Calculated properties

formula	case	theory	remark	result
Al substituting for Si at the (112)[1-10] symmetric tilt grain boundary in C11b MoSi2	4.89 solute atoms per nm²	r2SCAN + Landauer transport	this method missed its lab check on pure metals' clean boundaries; may not be converged; sensitive to the cell, as the crystal has few channels	solute-induced increase in specific grain boundary resistance 34.8 fΩ m²; resistance-area product 49.7 fΩ m²; average electron reflection coefficient 86.6 %; Landauer conductance divided by cross-sectional area 0.01743 ×10¹⁵ S/m²
(Nb, N)-codoped Pbcn Hf<sub>0.5</sub>Zr<sub>0.5</sub>O<sub>2</sub> with 6.25% of the cations replaced by Nb and 3.12% of the anions by N	zero external stress, random alloy modelled by one Hf<sub>15</sub>Zr<sub>15</sub>Nb<sub>2</sub>O<sub>62</sub>N<sub>2</sub> SQS	r2SCAN+rVV10	-	effective coordination number around O 2.9; mean bond length at O sites 2.085 Å; effective coordination number around N 2.3; mean bond length at N sites 1.967 Å
scission of CH<sub>3</sub>CHCH<sub>2</sub>* into CH<sub>3</sub>CHCH* and H* on γ-TiAl(110) terminated by Al	-	harmonic transition-state theory on r2SCAN+rVV10//rev-vdW-DF2	the same calculation in rev-vdW-DF2 missed its lab check on barriers; the slab's lower magnetic state isn't used	log10 k<sub>f</sub>(200 °C) in s⁻¹ 7.7; log10 k<sub>f</sub>(300 °C) in s⁻¹ 8.3; log10 k<sub>f</sub>(400 °C) in s⁻¹ 8.7; log10 of the reverse rate coefficient in s⁻¹ per surface site at 300 °C, for unit coverages of the reacting species 3.5; log10 γ at 300 °C, γ = reaction probability per gas-surface collision -3.9
gas-phase ion-pair formation e⁻ + dmp → (CH3)2NCH2CHCH2⁺ + H⁻ + e⁻	parent molecule: 3-dimethylaminopropyl radical	CCSD(T)//ωB97X-D3(BJ)	not checked against measurements	thermodynamic energy threshold E<sub>thr</sub> at 0 K 8.40 eV